Computed values

1. zinc blende aluminum arsenide (#216), tantalum replacing aluminum (Ta_Al), charge state 0, 2 unpaired spins: PBEsol (partly with r²SCAN force constants) + T-matrix and Boltzmann transport (remark: the same calculation in r2SCAN missed its lab check; leaves out scattering by the defect's spin or reorientation) threshold defect concentration (lowering the lattice thermal conductivity at 300 K by 10%) 1.7e+18 cm⁻³, threshold defect concentration (lowering the lattice thermal conductivity at 300 K by 50%) 4e+19 cm⁻³
2. zinc blende indium(III) phosphide, arsenic replacing indium (As_In), neutral charge state: HSE06 (partly with r²SCAN force constants) + T-matrix and Boltzmann transport (remark: the same calculation in r2SCAN missed its lab check; from a small supercell, whose images affect the defect strongly) threshold defect concentration (lowering the lattice thermal conductivity at 300 K by 10%) 3.9e+17 cm⁻³, threshold defect concentration (lowering the lattice thermal conductivity at 300 K by 50%) 1.2e+19 cm⁻³
3. C (Fd-3m), Cd on C's site, charge +1, 3 unpaired electrons, no free-carrier scattering: HSE06 (partly with r²SCAN force constants) + T-matrix and Boltzmann transport (remark: the same calculation in r2SCAN missed its lab check on dopants that give free carriers; leaves out scattering by the defect's spin or reorientation; from a small supercell, whose images affect the defect strongly) threshold defect concentration (lowering the lattice thermal conductivity at 300 K by 10%) 1.3e+18 cm⁻³, threshold defect concentration (lowering the lattice thermal conductivity at 300 K by 50%) 1.9e+19 cm⁻³
4. alpha-aluminum oxide (#167), interstitial iron atom (Fe_i), direction-averaged, defect charge +2, carrier-phonon scattering not included: PBEsol (partly with r²SCAN force constants) + T-matrix and Boltzmann transport (remark: the same calculation in r2SCAN missed its lab check on dopants that give free carriers; the defect's scattering is probably a little low) threshold defect concentration (lowering the lattice thermal conductivity at 300 K by 10%) 3.7e+19 cm⁻³, threshold defect concentration (lowering the lattice thermal conductivity at 300 K by 50%) 6e+20 cm⁻³
5. wurtzite GaN (P63mc), Mo on Ga's site, charge +1, 2 unpaired electrons, no free-carrier scattering, averaged over directions: PBEsol (partly with r²SCAN force constants) + T-matrix and Boltzmann transport (remark: the same calculation in r2SCAN missed its lab check on dopants that give free carriers; the defect's scattering is probably a little low; leaves out scattering by the defect's spin or reorientation; from a small supercell, whose images affect the defect strongly) threshold defect concentration (lowering the lattice thermal conductivity at 300 K by 10%) 1e+19 cm⁻³, threshold defect concentration (lowering the lattice thermal conductivity at 300 K by 50%) 1.5e+20 cm⁻³
6. 3C-SiC (F-43m), Se on C's site, charge +2, no free-carrier scattering: PBEsol (partly with r²SCAN force constants) + T-matrix and Boltzmann transport (remark: the same calculation in r2SCAN missed its lab check on dopants that give free carriers; the defect's scattering is probably a little low; may not be converged in the phonon mesh) threshold defect concentration (lowering the lattice thermal conductivity at 300 K by 10%) 2.1e+18 cm⁻³, threshold defect concentration (lowering the lattice thermal conductivity at 300 K by 50%) 5.1e+19 cm⁻³
7. diamond cubic silicon (#227), substitutional zinc atom (Zn_Si), charge state 0, 2 unpaired spins: r²SCAN + T-matrix and Boltzmann transport (remark: this method missed its lab check; leaves out scattering by the defect's spin or reorientation; rough, as its electronic state depends on the k-points; sensitive to a small gap between the defect's levels) threshold defect concentration (lowering the lattice thermal conductivity at 300 K by 10%) 3.3e+18 cm⁻³, threshold defect concentration (lowering the lattice thermal conductivity at 300 K by 50%) 6.4e+19 cm⁻³
8. wurtzite zinc(II) oxide, phosphorus replacing zinc (P_Zn), direction-averaged, defect charge +3, carrier-phonon scattering not included: HSE06 (partly with r²SCAN force constants) + T-matrix and Boltzmann transport (remark: the same calculation in r2SCAN missed its lab check on dopants that give free carriers; the defect's scattering is probably a little low) threshold defect concentration (lowering the lattice thermal conductivity at 300 K by 10%) 3.9e+18 cm⁻³, threshold defect concentration (lowering the lattice thermal conductivity at 300 K by 50%) 7e+19 cm⁻³
9. diamond-cubic germanium (#227), substitutional yttrium atom (Y_Ge), charge state +1, off-center Y, free-carrier scattering neglected: HSE06 (partly with r²SCAN force constants) + T-matrix and Boltzmann transport (remark: the same calculation in r2SCAN missed its lab check on dopants that give free carriers; from a small supercell, whose images affect the defect strongly; rough, as an atom is too loosely held to be harmonic) threshold defect concentration (lowering the lattice thermal conductivity at 300 K by 10%) 2.2e+18 cm⁻³, threshold defect concentration (lowering the lattice thermal conductivity at 300 K by 50%) 4.1e+19 cm⁻³
10. MgO (Fm-3m), P on Mg's site, charge +3, no free-carrier scattering: r²SCAN + T-matrix and Boltzmann transport (remark: this method missed its lab check on dopants that give free carriers; the defect's scattering is probably a little low) threshold defect concentration (lowering the lattice thermal conductivity at 300 K by 10%) 3.4e+19 cm⁻³, threshold defect concentration (lowering the lattice thermal conductivity at 300 K by 50%) 6.7e+20 cm⁻³
11. zinc blende aluminum antimonide, zinc replacing aluminum (Zn_Al), charge state -1, free-carrier scattering neglected: PBEsol (partly with r²SCAN force constants) + T-matrix and Boltzmann transport (remark: the same calculation in r2SCAN missed its lab check on dopants that give free carriers; the defect's scattering is probably a little low) threshold defect concentration (lowering the lattice thermal conductivity at 300 K by 10%) 2.8e+19 cm⁻³, threshold defect concentration (lowering the lattice thermal conductivity at 300 K by 50%) 5e+20 cm⁻³
12. zinc blende GeSi (#216), ruthenium replacing silicon (Ru_Si), ordered structure, neutral charge state: PBEsol (partly with r²SCAN force constants) + T-matrix and Boltzmann transport (remark: the same calculation in r2SCAN missed its lab check; from a small supercell, whose images affect the defect strongly; the real, disordered material conducts heat much less well) threshold defect concentration (lowering the lattice thermal conductivity at 300 K by 10%) 3e+18 cm⁻³, threshold defect concentration (lowering the lattice thermal conductivity at 300 K by 50%) 6.8e+19 cm⁻³
13. BN (F-43m), Co on B's site, charge -1, 3 unpaired electrons, no free-carrier scattering: r²SCAN + T-matrix and Boltzmann transport (remark: this method missed its lab check on dopants that give free carriers; the defect's scattering is probably a little low; leaves out scattering by the defect's spin or reorientation) threshold defect concentration (lowering the lattice thermal conductivity at 300 K by 10%) 3.6e+18 cm⁻³, threshold defect concentration (lowering the lattice thermal conductivity at 300 K by 50%) 6.7e+19 cm⁻³
14. β-silicon nitride, aluminum replacing silicon (Al_Si), direction-averaged, defect charge -1, carrier-phonon scattering not included: HSE06 (partly with r²SCAN force constants) + T-matrix and Boltzmann transport (remark: the same calculation in r2SCAN missed its lab check on dopants that give free carriers; the defect's scattering is probably a little low; this method makes the pure crystal's conductivity far too high; a defect's relative effect may be much too large) threshold defect concentration (lowering the lattice thermal conductivity at 300 K by 10%) 3.7e+19 cm⁻³, threshold defect concentration (lowering the lattice thermal conductivity at 300 K by 50%) 6.5e+20 cm⁻³
15. zinc-blende GaAs (F-43m), P on Ga's site, charge +1, 1 unpaired electron, no free-carrier scattering: HSE06 (partly with r²SCAN force constants) + T-matrix and Boltzmann transport (remark: the same calculation in r2SCAN missed its lab check on dopants that give free carriers; the defect's scattering is probably a little low; leaves out scattering by the defect's spin or reorientation; from a small supercell, whose images affect the defect strongly) threshold defect concentration (lowering the lattice thermal conductivity at 300 K by 10%) 2.1e+18 cm⁻³, threshold defect concentration (lowering the lattice thermal conductivity at 300 K by 50%) 4.7e+19 cm⁻³
16. wurtzite AlN (P63mc), B on N's site, charge -2, no free-carrier scattering, averaged over directions: r²SCAN + T-matrix and Boltzmann transport (remark: this method missed its lab check on dopants that give free carriers; the defect's scattering is probably a little low; the change in the bonds probably reaches beyond the atoms calculated) threshold defect concentration (lowering the lattice thermal conductivity at 300 K by 10%) 8.6e+18 cm⁻³, threshold defect concentration (lowering the lattice thermal conductivity at 300 K by 50%) 1.3e+20 cm⁻³
17. zinc blende gallium(III) phosphide, arsenic replacing phosphorus (As_P), neutral charge state: r²SCAN + T-matrix and Boltzmann transport (remark: this method missed its lab check) threshold defect concentration (lowering the lattice thermal conductivity at 300 K by 10%) 1.4e+19 cm⁻³, threshold defect concentration (lowering the lattice thermal conductivity at 300 K by 50%) 2.3e+20 cm⁻³
18. corundum-type gallium(III) oxide, magnesium replacing gallium (Mg_Ga), direction-averaged, defect charge -1, carrier-phonon scattering not included: PBEsol (partly with r²SCAN force constants) + T-matrix and Boltzmann transport (remark: the same calculation in r2SCAN missed its lab check on dopants that give free carriers; the defect's scattering is probably a little low) threshold defect concentration (lowering the lattice thermal conductivity at 300 K by 10%) 3.9e+20 cm⁻³
19. wurtzite indium(III) nitride (#186), oxygen replacing nitrogen (O_N), direction-averaged, defect charge +1, carrier-phonon scattering not included: r²SCAN + T-matrix and Boltzmann transport (remark: this method missed its lab check on dopants that give free carriers; the defect's scattering is probably a little low) threshold defect concentration (lowering the lattice thermal conductivity at 300 K by 10%) 5e+19 cm⁻³, threshold defect concentration (lowering the lattice thermal conductivity at 300 K by 50%) 7.6e+20 cm⁻³
20. indium gallium zinc oxide (#160), interstitial hydrogen atom (H_i), ordered host, defect charge +1, carrier scattering of phonons omitted, direction-averaged: r²SCAN + T-matrix and Boltzmann transport (remark: this method missed its lab check on dopants that give free carriers; the defect's scattering is probably a little low; the real, disordered material conducts heat much less well; rough, as an atom is too loosely held to be harmonic) threshold defect concentration (lowering the lattice thermal conductivity at 300 K by 10%) 2.6e+19 cm⁻³, threshold defect concentration (lowering the lattice thermal conductivity at 300 K by 50%) 5.7e+20 cm⁻³
21. zinc-blende GaSb (F-43m), Al on Ga's site, neutral: r²SCAN + T-matrix and Boltzmann transport (remark: this method missed its lab check) threshold defect concentration (lowering the lattice thermal conductivity at 300 K by 10%) 9.6e+19 cm⁻³
22. c-boron arsenide, interstitial phosphorus atom (P_i), charge state -1, free-carrier scattering neglected: r²SCAN + T-matrix and Boltzmann transport (remark: this method missed its lab check on dopants that give free carriers) threshold defect concentration (lowering the lattice thermal conductivity at 300 K by 10%) 3.6e+17 cm⁻³, threshold defect concentration (lowering the lattice thermal conductivity at 300 K by 50%) 3.8e+18 cm⁻³
23. zinc-blende AlP (F-43m), As on Al's site, neutral: HSE06 (partly with r²SCAN force constants) + T-matrix and Boltzmann transport (remark: the same calculation in r2SCAN missed its lab check; from a small supercell, whose images affect the defect strongly) threshold defect concentration (lowering the lattice thermal conductivity at 300 K by 10%) 1.9e+18 cm⁻³, threshold defect concentration (lowering the lattice thermal conductivity at 300 K by 50%) 3.9e+19 cm⁻³
24. c-boron phosphide, carbon replacing boron (C_B), zero net charge, N↑ − N↓ = 1: PBEsol (partly with r²SCAN force constants) + T-matrix and Boltzmann transport (remark: the same calculation in r2SCAN missed its lab check; leaves out scattering by the defect's spin or reorientation; from a small supercell, whose images affect the defect strongly; sensitive to a small gap between the defect's levels) threshold defect concentration (lowering the lattice thermal conductivity at 300 K by 10%) 8.4e+19 cm⁻³